Calculated properties

Formula & Case & Functional & Remark & Segregation energy from a substitutional site in bulk Al (negative if bound) (most stable site) [eV] \\
\hline
Mg segregated at the Σ5 (310)[001] symmetric tilt grain boundary in fcc Al & areal solute density 1/1.01 nm⁻² & r2SCAN & this method missed its lab check & -0.59 \\